* α-cristobalite SiO₂(101) with 4.9 Q3 silanols (single Si-OH) per nm², reaction O-H* + ZrCl4 → O-ZrCl3* + HCl (first ligand exchange), 1.63 nm² cell: r2SCAN+rVV10 (remark: this method missed its lab check on barriers; a lower path may exist; the saddle may be that of another motion) activation energy from the adsorbed state 0.67 eV, ETS relative to separated reactants -0.51 eV, backward barrier from an intermediate 0.29 eV, energetic span δE, max(Ej − Ei) with state j after state i, desorption included 0.75 eV
* otherwise H-covered 4H-SiC(112̄0), reaction CH3* → CH2* + H* (decomposition of an adsorbed fragment; the group's H moves to a surface C atom that is bonded to its site) at two bonded surface atoms (Si-CH3 and bare C), 1.07 nm² cell: ωB97M-V//r2SCAN+rVV10 with a CCSD(T) cluster correction (remark: r2SCAN+rVV10 missed its lab check on barriers) reaction barrier 1.98 eV, reverse barrier 2.02 eV
* Si₀.₅Ge₀.₅(100)-(2×1) surface, each dimer atom capped by one Cl, etch step (*Si)GeCl3 + *Si-Cl → *Si-*Si + GeCl4(g), where the two that stay were already bonded before the step (GeCl4 leaving, with a neighbour's Cl; once the site has reacted with 2 Cl2), at a site where one Ge atom starts bonded to Cl at 2.17, Cl at 2.17, Cl at 2.17, Si at 2.52 Å, 1.22 nm² cell: rev-vdW-DF2//r2SCAN+rVV10 (remark: r2SCAN+rVV10 missed its lab check on barriers; a lower path may exist; includes the strain of a crowded layer; one random arrangement of the alloy) activation energy Ea 0.27 eV, ETS − E_products(ads) 0.40 eV, highest overall barrier between any state and a later state, with the desorption step counted 0.34 eV
* otherwise clean Si(001)-2×1, reaction GeH2* → Ge* + H2(g) (elimination from an adsorbed fragment; the group's H leaves with one of its own H atoms) bridging neighbouring atoms of two dimers in one row (Si and Si), 2.36 nm² cell: r2SCAN+rVV10 (remark: not checked against measurements; a state with two lone dangling bonds may have a lower, spin-polarized form) reaction barrier 1.74 eV, barrier for the back reaction of the adsorbed products 0.47 eV
* β-Si₃N₄(0001) surface with OH and NH densities of 6.0 and 6.0 nm⁻², respectively, reaction O-H* + HfCp2Cl2 → O-Hf(C5H5)Cl2* + CpH (HfCp2Cl2 = dichlorobis(cyclopentadienyl)hafnium), 1.50 nm² cell: ωB97M-V//r2SCAN+rVV10 (remark: r2SCAN+rVV10 missed its lab check on barriers; the slab has a lower form) activation barrier from the adsorbed state 1.86 eV, ETS relative to the separated reactants 0.96 eV
* amorphous HfO₂ film surface with an areal OH density of 6.7/nm², reaction O-H* + MoOF4 → O-MoOF3* + HF, 1.19 nm² cell: optB88-vdW//r2SCAN+rVV10 (remark: r2SCAN+rVV10 missed its lab check on barriers; includes a rearrangement of the surface; one patch of a glass that a learned potential made; the adsorbed molecule has a nearly broken bond; the products lie above the transition state; the saddle covers only part of the step) activation barrier from the adsorbed state 0.84 eV
* hydrogen-terminated Ge(111) surface, reaction SnH4(g) + H* → SnH3* + H2(g) (exchange with a surface group; the two bonds swap partners) at a surface Ge atom, 1.25 nm² cell: r2SCAN+rVV10 (remark: not checked against measurements) activation energy from the adsorbed state 1.61 eV, ETS relative to separated reactants 1.46 eV, energetic span δE, max(Ej − Ei) with state j after state i, desorption included 1.61 eV
* bare TiN(100), reaction [C2H3O2]* + TiCl4 → Cl* + [C2H3O2]TiCl3* at a full inhibitor layer of acetic acid (bound by AcOH → C2H3O2* + ½ H2; 5.6 per nm²), 1.78 nm² cell: rev-vdW-DF2//r2SCAN+rVV10 (remark: not checked against measurements; an unconfirmed saddle; the adsorbed precursor is ionized, so this holds only at about one per cell) activation barrier from the adsorbed state 0.63 eV
* clean InAs(110), reaction Al(CH3)3(g) → Al(CH3)2* + CH3* (dissociative adsorption; Al(CH3)2 goes to the As atom and CH3 to the In atom) at two bonded surface atoms (bare In and bare As), 1.57 nm² cell: ωB97M-V//r2SCAN+rVV10 (remark: r2SCAN+rVV10 missed its lab check on barriers) activation energy from the adsorbed state 0.42 eV, ETS relative to separated reactants -0.79 eV, reverse barrier 0.38 eV
* bare W(110) surface, reaction Hf(NMe2)4 → Hf(NMe2)3* + NMe2* (Hf(NMe2)4 = tetrakis(dimethylamido)hafnium) at a full inhibitor layer of methanesulfonic acid (bound by MeSO3H → CH3SO3* + ½ H2; 6.1 per nm²), less one molecule per cell,, 1.48 nm² cell: optB88-vdW//r2SCAN+rVV10 (remark: not checked against measurements; a lower path may exist; from a constrained structure, not a true saddle; its electronic state is in doubt; the inhibitors move aside, over an unknown barrier) activation barrier from the adsorbed state 3.52 eV
* clean Si(001)-2×1, with one Sn atom in the nearest like top site that isn't bonded to the site, reaction SiH3CH3(g) → SiH2CH3* + H* (dissociative adsorption) at the two atoms of one dimer (bare Si and bare Si), 2.36 nm² cell: RPBE//r2SCAN+rVV10 (remark: r2SCAN+rVV10 missed its lab check on barriers) activation energy from the adsorbed state 0.39 eV, ETS relative to separated reactants 0.34 eV, reverse barrier 1.94 eV
* amorphous Al₂O₃ film surface with an areal OH density of 7.2/nm², reaction O-H* + Mo(PhEt)2 → O-Mo(PhEt)(PhEt·H)* (Mo(PhEt)2 = bis(ethylbenzene)molybdenum) at a full inhibitor layer of butylphosphonic acid (bound by BuPO3H2 + OH* → PC4H10O3* + H2O; 5.4 per nm²), 1.11 nm² cell: optB88-vdW//r2SCAN+rVV10 (remark: not checked against measurements; a surface atom is drawn up, over an unknown barrier; crowded by its periodic images; from a constrained structure, not a true saddle; one patch of a glass that a learned potential made; the reference layer relaxed to a lower form; the slab has a lower form) activation barrier from the adsorbed state 16.84 eV